Computed values

| Crystal | Space group | System | Method | Remark | Result |
|---|---|---|---|---|---|
| Ir | Fm-3m, cubic | substrate-free layer, 0.68 nm thick, parallel to the (110) plane, 5 atomic layers, with 9.5 N atoms/nm² adsorbed in an ordered layer on the top face | r²SCAN | this method missed its lab check on elements' work functions; the adsorbed layer is unstable against desorbing as molecules | average work function of the top and bottom surfaces 5.07 eV |
| Nb(110) substrate with a pseudomorphic Zn coating | - | 3 monolayers | r2SCAN+rVV10 | - | work function Φ 4.60 eV; minimum first-layer–substrate Nb distance 2.75 Å; q_Bader per atom (first layer) -0.23 e; absolute value of the Hirshfeld-projected spin moment per atom, top layer 0.00 Bohr magnetons |
| surface-bound Al(CH3) on the (111) facet of copper | - | 0.9 nm² cell | rev-vdW-DF2 | lies above a mixture of thinner and denser layers in rev-vdW-DF2 | work function of the adsorbate-covered surface at 3.3 per nm² 4.28 eV; mean net charge per adsorbate from Bader analysis, coverage 3.3 per nm² 0.96 e; work function of the adsorbate-covered surface at 11.1 per nm² 4.17 eV; mean net charge per adsorbate from Bader analysis, coverage 11.1 per nm² 0.54 e |
| CuAl2 | I4/mcm | free-standing 0.96 nm diameter [001] nanowire, 24 atoms per repeat, as Al16Cu8 | r²SCAN | this method missed its lab check on elements' work functions; partly reconstructed from the ideal cut | work function 4.38 eV |